Simulation summary

Cd<sub>6</sub>TeS<sub>5</sub> [P31m, No. 157] by DFT (PBEsol) -> θ<sub>D</sub> from elastic constants 203.1 K
CaBiF6 [C2/m] by RPA@r2SCAN -> E<sub>f</sub> -2.69 eV atom⁻¹
bcc SF<sub>6</sub>, at 6 GPa by GW (G0W0@HSE06) -> calculated VBM–CBM gap 13.41 eV
Mn<sub>2</sub>NiO<sub>8</sub> [P-3, No. 147], spins up-up-down by rev-vdW-DF2 -> average nearest-neighbor distance ⟨d<sub>NN</sub>⟩ 1.649 Å